We ran r2SCAN on InAcO3 in Pnma and found that its density is 8.79 g/cm³, its energy above competing phases is -63 meV/atom and its cohesive energy is 5.68 eV/atom.